First-principles data

HSE06 predicts that a neutral Ir-on-W antisite in WIr3 in Pm-3m (32-atom cell) has a density of states within about 0.4 eV of the Fermi energy of 0.494 states/eV per atom.
GW (G0W0@PBE) predicts that Ba2 Se1 Te1(100) surface in Pmmn (11.9 Å film) has a calculated lowest direct band-gap energy E_dir of 2.826 eV.
PBEsol gives Cr1 Mo1 N2 Nb1 W1 in P4mm a density of states within about 0.4 eV of the Fermi energy of 0.490 states/eV per atom, a spin polarization near the Fermi level of 18.94 %, a largest local spin magnetic moment μ_spin of 1.848 μ_B and an alloy formation enthalpy from the P4mm parent compounds NbMo2CrN2 and NbW2CrN2 of -9.323 meV per atom.
PBEsol predicts that Mg1 Pt1 Zr2 in P4mm (remark: without LO-TO splitting) has a highest phonon wavenumber at q = 0 (without LO–TO splitting) of 285 cm^-1.
HSE06 predicts that Co1 Ni2 Zn1(11-20) surface in R-3m (3.8 Å film) has a calculated electronic band gap of 0.00 eV.
MACE-MPA-0 (machine-learned potential) gives Ta incorporated on the Nb sublattice (site 1 of 3) in Al2 C2 Mo1 Nb3 in P3m1 (1 in 12) a substitution energy of 0.00 eV.
r2SCAN+rVV10 gives Au1 Ni1 Sb1(110) surface in F-43m (10.6 Å film) an electron work function of 4.93 eV.
PBEsol predicts that Sc2Rh4ZnAgB in I4mm has a density of states within about 0.4 eV of the Fermi energy of 0.243 states/eV per atom, a G_VRH of 57.25 GPa, a VRH-averaged elastic modulus E of 154.8 GPa, a highest Γ-point phonon frequency of the simulation cell of 616.9 cm^-1, an alloy formation enthalpy from the I4/mmm parent compounds Sc2Rh4Zn2B and Sc2Rh4Ag2B of -9.359 meV per atom and a Poisson's ratio from the Hill-averaged bulk and shear moduli of 0.352.